formula	case	functional	remark	result
amorphous SiO2 with a surface OH concentration of 4.1 × 10¹⁴ cm⁻²	etch step (*O)2SiF2 + HF(g) + H2O(g) → (*O)SiF3 + *OH + H2O(g) (HF breaking the Si-O back bond, with H2O as the proton's relay), initial first coordination shell of one Si: F at 1.58, 1.58 Å and O at 1.59, 1.61 Å, in-plane cell area 1.45 nm²	transition-state theory on ωB97M-V//r²SCAN+rVV10 with a CCSD(T) cluster correction	r2SCAN+rVV10 missed its lab check on barriers; one patch of a glass that a learned potential made; one site of one small amorphous model; the products lie above the transition state; the reference surface relaxed to a lower form; the surface is metastable, as it has a lower form	log10 of the unimolecular rate constant in s⁻¹ at 25 °C, adsorbed state to transition state -1.9; log10 of the unimolecular rate constant in s⁻¹ at 250 °C, adsorbed state to transition state 3.7; log10 of the unimolecular rate constant in s⁻¹ at 600 °C, adsorbed state to transition state 6.6
Si(100) 2×1 with both atoms of every dimer bearing one Br	etch step (*Si)SiBr3 → *SiBr + SiBr2(g) (SiBr2 leaving; once the site has reacted with 2 HBr), A = 1.18 nm² per surface cell	transition-state theory on rev-vdW-DF2//r²SCAN+rVV10	r2SCAN+rVV10 missed its lab check on barriers; includes the strain of a crowded layer	log10 k for crossing the barrier at 25 °C (k in s⁻¹) -3.2; log10 k for crossing the barrier at 250 °C (k in s⁻¹) 4.0; log10 k for crossing the barrier at 600 °C (k in s⁻¹) 7.8